| Compound | Symmetry | Functional | Remark | Excess enthalpy over a mechanical mixture of Cc ZnGePAs and Cc ZnGePSb [meV atom⁻¹] |
|---|---|---|---|---|
| Zn2Ge2P2SbAs | #1 | LDA | doubtful: it includes the strain energy of another functional's geometry | 11.35 |